First-principles data

Calculations on tetragonal Mg<sub>5</sub>Au<sub>4</sub>Ga in P4/mmm with r²SCAN yield a mean atoms-in-molecules (AIM) charge on Mg of 1.61 e, a mean atoms-in-molecules (AIM) charge on Au of -1.69 e and a mean atoms-in-molecules (AIM) charge on Ga of -1.29 e.
Calculations on rhombohedral NiTeF<sub>6</sub> in R-3 with r2SCAN+U yield a mean atoms-in-molecules (AIM) charge on Ni of 1.53 e, a mean atoms-in-molecules (AIM) charge on Te of 2.81 e and a mean atoms-in-molecules (AIM) charge on F of -0.72 e.
With r²SCAN, we obtain for orthorhombic TaNb<sub>12</sub>Rh<sub>3</sub> in Pmmm a mean atoms-in-molecules (AIM) charge on Ta of -0.53 e, a mean atoms-in-molecules (AIM) charge on Nb of 0.49 e and a mean atoms-in-molecules (AIM) charge on Rh of -1.79 e.
Calculations on triclinic ZnIn<sub>2</sub>VO<sub>6</sub> in P1 with r2SCAN+U yield a mean atoms-in-molecules (AIM) charge on Zn of 1.34 e, a mean atoms-in-molecules (AIM) charge on In of 1.98 e, a mean atoms-in-molecules (AIM) charge on V of 2.20 e and a mean atoms-in-molecules (AIM) charge on O of -1.25 e.
Calculations on monoclinic CrUOSe<sub>2</sub> in C2/m with r²SCAN yield a mean atoms-in-molecules (AIM) charge on Cr of 1.28 e, a mean atoms-in-molecules (AIM) charge on U of 2.11 e, a mean atoms-in-molecules (AIM) charge on O of -1.33 e and a mean atoms-in-molecules (AIM) charge on Se of -1.03 e.
With r2SCAN+U, we obtain for trigonal Li<sub>3</sub>Fe<sub>2</sub>GaO<sub>6</sub> in P-3m1 a mean atoms-in-molecules (AIM) charge on Li of 0.90 e, a mean atoms-in-molecules (AIM) charge on Fe of 1.87 e, a mean atoms-in-molecules (AIM) charge on Ga of 1.95 e and a mean atoms-in-molecules (AIM) charge on O of -1.40 e.
Calculations on hexagonal AgRhSe<sub>2</sub> in P6<sub>3</sub>/mmc with r²SCAN yield a mean atoms-in-molecules (AIM) charge on Ag of 0.24 e, a mean atoms-in-molecules (AIM) charge on Rh of 0.38 e and a mean atoms-in-molecules (AIM) charge on Se of -0.31 e.
With r²SCAN, we obtain for orthorhombic Ta<sub>5</sub>WAs<sub>2</sub> in Immm a mean atoms-in-molecules (AIM) charge on Ta of 0.71 e, a mean atoms-in-molecules (AIM) charge on W of -0.82 e and a mean atoms-in-molecules (AIM) charge on As of -1.35 e.
Calculations on hexagonal CaNi<sub>4</sub>Zn in P-6m2 with r²SCAN yield a mean atoms-in-molecules (AIM) charge on Ca of 1.37 e, a mean atoms-in-molecules (AIM) charge on Ni of -0.34 e and a mean atoms-in-molecules (AIM) charge on Zn of 0.01 e.
With r²SCAN, we obtain for La2RhPt7Ge in Amm2 a mean atoms-in-molecules (AIM) charge on La of 1.77 e, a mean atoms-in-molecules (AIM) charge on Rh of -0.30 e, a mean atoms-in-molecules (AIM) charge on Pt of -0.53 e and a mean atoms-in-molecules (AIM) charge on Ge of 0.46 e.
With r²SCAN, we obtain for monoclinic Sc<sub>8</sub>Fe<sub>2</sub>Rh in C2/m a mean atoms-in-molecules (AIM) charge on Sc of 1.13 e, a mean atoms-in-molecules (AIM) charge on Fe of -2.96 e and a mean atoms-in-molecules (AIM) charge on Rh of -3.14 e.
Calculations on RbCoFe2Br8 in P1 with r2SCAN+U+rVV10 yield a mean atoms-in-molecules (AIM) charge on Rb of 0.87 e, a mean atoms-in-molecules (AIM) charge on Co of 1.14 e, a mean atoms-in-molecules (AIM) charge on Fe of 1.31 e and a mean atoms-in-molecules (AIM) charge on Br of -0.58 e.
Calculations on tetragonal VCo<sub>5</sub>Ga<sub>2</sub> in I4/mmm with r²SCAN yield a mean atoms-in-molecules (AIM) charge on V of 1.05 e, a mean atoms-in-molecules (AIM) charge on Co of -0.29 e and a mean atoms-in-molecules (AIM) charge on Ga of 0.20 e.
Calculations on orthorhombic SrCaCdBiAs in Cmc2<sub>1</sub> with r2SCAN+rVV10 yield a mean atoms-in-molecules (AIM) charge on Sr of 1.42 e, a mean atoms-in-molecules (AIM) charge on Ca of 1.39 e, a mean atoms-in-molecules (AIM) charge on Cd of 0.12 e, a mean atoms-in-molecules (AIM) charge on Bi of -1.32 e and a mean atoms-in-molecules (AIM) charge on As of -1.61 e.
With r²SCAN, we obtain for orthorhombic Sc<sub>6</sub>Rh<sub>2</sub>Ga in Immm a mean atoms-in-molecules (AIM) charge on Sc of 1.21 e, a mean atoms-in-molecules (AIM) charge on Rh of -2.48 e and a mean atoms-in-molecules (AIM) charge on Ga of -2.31 e.
Calculations on tetragonal CaGa<sub>5</sub> in I4/mmm with r²SCAN yield a mean atoms-in-molecules (AIM) charge on Ca of 1.40 e and a mean atoms-in-molecules (AIM) charge on Ga of -0.28 e.